{"compound": "RbCaInP2", "space_group": "P-4m2", "system": "+2.4% biaxial strain in the (001) plane", "method": "DFT (PBE)", "energy relative to the unstrained cell [meV/atom]": 7.114, "mean in-plane stress, positive in tension [GPa]": 1.290}
{"compound": "Sn2GeSiO8", "space_group": "Cmmm, no. 65", "system": "uniaxial strain ∥ [001]: +2.4%, transverse dimensions constant", "method": "MACE-MPA-0 (machine-learned potential)", "energy relative to the unstrained cell [meV/atom]": 7.349, "uniaxial stress, positive in tension [GPa]": 9.017}
{"compound": "GaIn7P4As4", "space_group": "Pmm2, no. 25", "system": "biaxial ε_∥ = +0.8%, (001) plane", "method": "PET-MAD-S 1.6 (machine-learned potential)", "energy relative to the unstrained cell [meV/atom]": 0.834, "mean in-plane stress, positive in tension [GPa]": 0.630}
{"compound": "Al2YLaO6", "space_group": "R32, no. 155", "system": "biaxial ε_∥ = +2.4%, (0001) plane", "method": "DFT (PBE)", "energy relative to the unstrained cell [meV/atom]": 15.92, "mean in-plane stress, positive in tension [GPa]": 9.787}
{"compound": "YGe2InTe5", "space_group": "P3m1, no. 156", "system": "biaxial ε_∥ = -3%, (0001) plane", "method": "rev-vdW-DF2", "energy relative to the unstrained cell [meV/atom]": 14.35, "mean in-plane stress, positive in tension [GPa]": -2.576}
{"compound": "MnNaAsO4", "space_group": "Pnma, no. 62", "system": "shear strain of +3.6% between the [010] and [100] directions", "method": "PET-OMat-S (machine-learned potential)", "remark": "not the ground state", "energy relative to the unstrained cell [meV/atom]": 2.049, "shear stress [GPa]": 1.359}
{"compound": "fcc YH3", "system": "+2.4% biaxial strain in (001), no Poisson relaxation", "method": "DFT (PBEsol)", "energy relative to the unstrained cell [meV/atom]": 5.748, "mean in-plane stress, positive in tension [GPa]": 4.469}
{"compound": "alpha-Ga2O3", "space_group": "R-3c, no. 167", "system": "biaxial ε_∥ = +1%, (0001) plane", "method": "GFN1-xTB (tight binding)", "energy relative to the unstrained cell [meV/atom]": 1.914, "mean in-plane stress, positive in tension [GPa]": 2.870}
{"compound": "RuB4", "space_group": "Pnnm, no. 58", "system": "-2.4% [100] uniaxial strain", "method": "DFT (PBE)", "energy relative to the unstrained cell [meV/atom]": 3.795, "uniaxial stress, positive in tension [GPa]": -6.583}
{"compound": "Cu2S", "space_group": "P43212, no. 96", "system": "+1% [110] uniaxial strain", "method": "r2SCAN+D3(BJ)-ATM", "energy relative to the unstrained cell [meV/atom]": 0.343, "uniaxial stress, positive in tension [GPa]": 0.780}
{"compound": "Sn3HfS7Se", "space_group": "Pm, no. 6", "system": "+2% [100] uniaxial strain", "method": "PBE+D3(BJ)", "energy relative to the unstrained cell [meV/atom]": 2.834, "uniaxial stress, positive in tension [GPa]": 2.022}
{"compound": "Pb6S3SeTe2", "space_group": "P2/m", "system": "+1.5% biaxial strain in the (001) plane", "method": "DFT (PBE)", "energy relative to the unstrained cell [meV/atom]": 2.823, "mean in-plane stress, positive in tension [GPa]": 0.969}
{"compound": "rutile ZnF2", "space_group": "P42/mnm", "system": "-3% uniaxial strain along [001]", "method": "PBE+D3", "energy relative to the unstrained cell [meV/atom]": 4.208, "uniaxial stress, positive in tension [GPa]": -3.578}
{"compound": "PbO", "system": "two-dimensional (2D) nanosheet, ε = +2% along the shortest lattice translation, zero transverse strain", "method": "PET-OMat-S (machine-learned potential)", "energy relative to the unstrained cell [meV/atom]": 1.631, "uniaxial stress, positive in tension [N/m]": 0.606}
{"compound": "Ni4PtFe", "space_group": "P3m1, no. 156", "system": "biaxial ε_∥ = -1%, (0001) plane", "method": "EAM (force field)", "energy relative to the unstrained cell [meV/atom]": 2.528, "mean in-plane stress, positive in tension [GPa]": -3.603}
{"compound": "FeLi3N2", "space_group": "Ibam, no. 72", "system": "-0.5% [010] uniaxial strain", "method": "PET-OMat-S (machine-learned potential)", "energy relative to the unstrained cell [meV/atom]": 0.154, "uniaxial stress, positive in tension [GPa]": -1.080}